First-principles data

Calculations on the gas-phase dissociation CoCp(NCMe) → Co(NCMe) + Cp (NCMe: acetonitrile) with r²SCAN-D4//ωB97X-D3(BJ) (remark: not checked against measurements; a ground state's spin is unsure) yield a bond dissociation energy D_0 of 3.99 eV. Calculations on gaseous AsH2(NH2) (name: aminoarsine) with binary-encounter-Bethe (BEB) theory on G0W0 levels//ωB97X-D3(BJ) (remark: not checked against measurements) yield an electron-impact total ionization cross section (TICS) at 100 eV of 7.32 Å², an electron-impact total ionization cross section (TICS) at 200 eV of 5.58 Å², an electron-impact total ionization cross section (TICS) at 500 eV of 3.17 Å² and an electron-impact total ionization cross section (TICS) at 1000 eV of 1.89 Å².